Simulation summary

Ge1 Te3 Ti1 (space group R-3), 2D sheet, thickness 1 layer | r²SCAN+D3(BJ) | magnetization M 0.2 Bohr magnetons per atom
Ga4 V2 Zr1 (space group I4/mmm), (101) facet, 8.0-Å-thick slab | DFT (r2SCAN) | ⟨d$_{NN}$⟩ 2.546 Å | separation of the film's two opposite outermost atomic planes 6.508 Å | min. internuclear distance 2.369 Å
Ga3 Ir2 Pd1 (space group P4/mmm) | WC | calculated band gap E$_g$ 0.0 eV
At3 Cs1 K2 (space group P-3m1), (10-10) facet, 9.0-Å-thick slab | MS-PBEl | ionization potential (IP) 4.5 eV
AgTl2AsSe4 (space group P1), neutral H interstitial, 32-atom cell, from the pure elements | MS1 (remark: doubtful: it includes the strain energy of another functional's geometry) | E$_{form}$ 1.3 eV
alpha-Ge, Li on a lattice site (Li$_\text{Ge}$), 1 in every 32 substituted | DFT (PBEsol) | near-Fermi-level density of states (DOS, window half-width ≈ 0.4 eV) 0.203 states/eV per atom
Al1 B1 Ga1 N3 (space group Cmc2$_1$), neutral Al on the Ga site (Al$_\text{Ga}$), supercell of 24 atoms | hybrid DFT (HSE06) | calculated largest energy gap near the Fermi level 5.264 eV | calculated gap between the highest occupied and lowest unoccupied levels 5.264 eV
Ba1 Mg6 Zn4 (space group P-6m2), neutral Zn vacancy (V$_\text{Zn}$) (9-fold site), vs. pure elements, 33 atoms/cell | hybrid DFT (HSE06) (remark: doubtful: it includes the strain energy of another functional's geometry) | E$_{form}$ 0.8 eV